Calculated properties

With r2SCAN ΔSCF on r2SCAN+rVV10 geometries, we obtain for a surface Ir atom (bonded to 9 Ir, and to I and Hf of the adsorbate; 1.2 Å below the adsorbate-free surface's top heavy atom) beside reacted HfI4 (split into HfI3 (on Ir and O) and I (on Ir)) on Ir(111), with a quarter layer of O in fcc hollows (2×2) (coverage 0.98 per nm²) (remark: its lab check passed, but had no case like this; other products may be lower) a core-level Ir 4f7/2 binding energy (from the Fermi level, calibrated to one measured line) of 60.42 eV, a core-level Ir 4f7/2 binding-energy shift (relative to the substrate's own line) of -0.39 eV, an initial-state part of the Ir 4f7/2 shift (relative to the substrate's own line) of -0.46 eV and a final-state (screening) part of the Ir 4f7/2 shift (relative to the substrate's own line) of 0.07 eV.